r2SCAN+rVV10 gives the reaction O-H* + GaI3 → O-GaI2* + HI (first ligand exchange) on OH-terminated β-Ga₂O₃(010) with 5.8 terminal OH/nm² plus 5.8 bridging OH/nm² (1.37 nm² supercell) a d(Ga-O) of the new bond, product of 1.90 Å.